DFT results

[DFT (PBEsol)] SnGe2Si5 (space group Pmm2), -1.2% biaxial strain in the (100) plane: lowest zone-center optical phonon frequency (negative if imaginary) = 63.84 cm^-1
[hybrid DFT (HSE06)] Al4N3P (space group P3m1), at 6 GPa: lowest zone-center optical phonon frequency (negative if imaginary) = 102.6 cm^-1
[DFT (PBEsol)] ZnIn2SnO6 (space group R3), +1.2% uniaxial strain along [0001]: lowest zone-center optical phonon frequency (negative if imaginary) = 106.2 cm^-1
[DFT (PBEsol)] KNaCdTe2 (space group I-4m2): lowest zone-center optical phonon frequency (negative if imaginary) = 50.56 cm^-1
[hybrid DFT (HSE06)] SrPb4 (space group I4/mmm): lowest zone-center optical phonon frequency (negative if imaginary) = 32.96 cm^-1
[DFT (PBEsol)] KNaLiP (space group R3m): lowest zone-center optical phonon frequency (negative if imaginary) = 97.30 cm^-1, lattice thermal conductivity (κxx + κyy + κzz)/3 at room temperature = 1.548 W/m-K, κL perpendicular to c at room temperature = 1.851 W/m-K, lattice thermal conductivity κL along c at room temperature = 0.940 W/m-K, directionally averaged lattice thermal conductivity at room temperature without isotope scattering = 1.554 W/m-K
[hybrid DFT (HSE06)] HfZn3 (space group P4/mmm): lowest zone-center optical phonon frequency (negative if imaginary) = 102.9 cm^-1
[r2SCAN+D4] Ga2SiS (space group I-42d), +2% uniaxial strain along [100]: lowest zone-center optical phonon frequency (negative if imaginary) = 83.55 cm^-1, ⟨ε∞⟩ = 10.22, polarization-averaged long-wavelength refractive index = 3.197